DFT results

rev-vdW-DF2 gives a neutral Ge vacancy (8-fold site) in HfGe2 in Cmcm (30-atom cell, Hf-rich) (remark: doubtful: it includes the strain energy of another functional's geometry) a formation energy of 0.0 eV.
r2SCAN+rVV10 predicts that a neutral platinum vacancy (site 3 of 5) in MnPt14Pd in P4/mmm, #123 (32-site supercell, all Δμ = 0 relative to the elemental phases) has a formation energy of 1.3 eV.
HSE06 hybrid DFT gives a neutral titanium vacancy in TiNiSi in P-62m, #189 (27-site supercell, all Δμ = 0 relative to the elemental phases) (remark: doubtful: it includes the strain energy of another functional's geometry) a formation energy of 3.2 eV.
r2SCAN meta-GGA gives a neutral Zn vacancy (site 1 of 2) in MgZn3Si2O8 in C2 (28-atom cell, from the pure elements) a formation energy of 7.1 eV.
r2SCAN meta-GGA gives a neutral Al-on-Ta antisite (site 4 of 4) in Zr2Ta2AlC3 in P3m1 (48-atom cell, from the pure elements) a formation energy of 2.5 eV.
r2SCAN+SOC predicts that a neutral silver antisite on the gallium site (site 2 of 3) in Mg2AgGa8 in P4/mmm, #123 (33-site supercell, all Δμ = 0 relative to the elemental phases) (remark: doubtful: it includes the strain energy of another functional's geometry) has a formation energy of -0.1 eV.
SevenNet-l3i5 (machine-learned potential) gives a neutral silver antisite on the magnesium site in MgY2Ag5 in I4/mmm, #139 (32-site supercell, all Δμ = 0 relative to the elemental phases) a formation energy of 0.5 eV.
TM predicts that a neutral tellurium vacancy in ordered GaTe0.25Se0.75 in Pmn2_1, #31 (32-site supercell, all Δμ = 0 relative to the elemental phases) (remark: doubtful: it includes the strain energy of another functional's geometry) has a formation energy of 2.7 eV.
PET-OMAD-S (machine-learned potential) predicts that a neutral rhodium vacancy (14-fold site) in LaRh6In5 in Cmmm, #65 (36-site supercell, all Δμ = 0 relative to the elemental phases) has a formation energy of 0.7 eV.
DFT (PBEsol) gives a neutral strontium vacancy (site 2 of 2) in RbKSr2I6 in R3, #146 (30-site supercell, all Δμ = 0 relative to the elemental phases) a formation energy of 7.1 eV.
optPBE-vdW gives a neutral carbon vacancy in TaNbC in P3m1, #156 (27-site supercell, all Δμ = 0 relative to the elemental phases) (remark: doubtful: it includes the strain energy of another functional's geometry) a formation energy of 2.9 eV.
r2SCAN meta-GGA gives a neutral oxygen vacancy (site 2 of 4) in Ag3AsO4 in P-1, #2 (32-site supercell, all Δμ = 0 relative to the elemental phases) a formation energy of 1.8 eV.
HSE06 hybrid DFT predicts that a neutral H interstitial in GaAl6P4As3 in R3m (42-atom cell, from the pure elements) (remark: doubtful: it includes the strain energy of another functional's geometry) has a formation energy of 2.0 eV.
r2SCAN meta-GGA predicts that a neutral rhodium vacancy in FeRh4CuGa2 in P4/mmm, #123 (32-site supercell, all Δμ = 0 relative to the elemental phases) has a formation energy of 1.5 eV.
SevenNet-l3i5 (machine-learned potential) predicts that a neutral In interstitial in SrPtIn4 in P21/m (24-atom cell, from the pure elements) has a formation energy of 1.0 eV.
HSE06 hybrid DFT predicts that a neutral nitrogen vacancy (next to 6 Hf) in ScIn2Hf4N7 in C2/m, #12 (28-site supercell, all Δμ = 0 relative to the elemental phases) (remark: doubtful: it includes the strain energy of another functional's geometry) has a formation energy of 4.6 eV.
DFT (PBEsol) predicts that a neutral boron vacancy (4-fold site) in VB3 in R-3m, #166 (V-rich case, periodic cell with 32 atoms) has a formation energy of 1.5 eV.
HSE06 hybrid DFT predicts that a neutral silicon vacancy (next to 4 Ge) in SnSi4CGe4 in I-4m2, #119 (50-site supercell, all Δμ = 0 relative to the elemental phases) (remark: doubtful: it includes the strain energy of another functional's geometry) has a formation energy of -0.1 eV.
DFT (PBEsol) predicts that a neutral niobium vacancy in VTa4NbC6 in P3m1, #156 (48-site supercell, all Δμ = 0 relative to the elemental phases) has a formation energy of 4.7 eV.
AM05 predicts that a neutral carbon antisite on the germanium site (site 1 of 4) in Ge2Si3C2 in Cm, #8 (42-site supercell, all Δμ = 0 relative to the elemental phases) (remark: doubtful: it includes the strain energy of another functional's geometry) has a formation energy of -1.2 eV.
r2SCAN meta-GGA predicts that a neutral platinum vacancy in TiMo5PtAl in Pmm2, #25 (32-site supercell, all Δμ = 0 relative to the elemental phases) has a formation energy of 4.2 eV.
optB88-vdW predicts that a neutral selenium antisite on the sulfur site (site 1 of 5) in Mo3S5Se in P3m1, #156 (36-site supercell, all Δμ = 0 relative to the elemental phases) (remark: doubtful: it includes the strain energy of another functional's geometry) has a formation energy of 0.8 eV.
vdW-DF-cx predicts that a neutral H interstitial in ScHf3Ir12 in P4/mmm (32-atom cell, from the pure elements) (remark: doubtful: it includes the strain energy of another functional's geometry) has a formation energy of -0.2 eV.
PET-OMat-S (machine-learned potential) gives a neutral rhodium antisite on the nickel site (site 3 of 3) in Fe4RhNi3 in Pmma, #51 (32-site supercell, all Δμ = 0 relative to the elemental phases) a formation energy of 0.2 eV.